First-principles data

According to r2SCAN on r2SCAN+rVV10 geometries, an unsupported (001) nanosheet comprising 6 cationic layers of t-Hf₀.₅Zr₀.₅O₂ (P42/nmc) (indexed on a 3.6 × 3.6 × 5.2 Å cell, Hf and Zr in alternate planes, with 2 H2O taken up on each face per 26 Å² cell) (remark: not checked against measurements) has a polymorph energy of the bulk from which the slab was cut, measured from the monoclinic (P21/c) bulk of 113.7 meV per cation.
At the HSE06 on r2SCAN+rVV10 geometries level, an unsupported (110) nanosheet comprising 6 cationic layers of t-ZrO₂ (P42/nmc) (indexed on a 3.6 × 3.6 × 5.2 Å cell, with 1 HCl taken up on each face per 26 Å² cell) (remark: not checked against measurements) shows a polymorph energy of the bulk from which the slab was cut, measured from the monoclinic (P21/c) bulk of 95.3 meV per cation.
According to r2SCAN on r2SCAN+rVV10 geometries, a (111) slab in vacuum with 8 cation layers cleaved from bulk cubic HfO₂ (space group P4̄3m) (bare, held to its symmetry) (remark: not checked against measurements) has a polymorph energy of the bulk from which the slab was cut, measured from the monoclinic (P21/c) bulk of 176.4 meV per cation.